DFT results

According to DFT-HSE06, a two-dimensional (2D) nanosheet of Mn<sub>2</sub>TaS<sub>6</sub> in C2/m, no. 12 (2 layers) (remark: doubtful) has a work function Φ of 5.40 eV.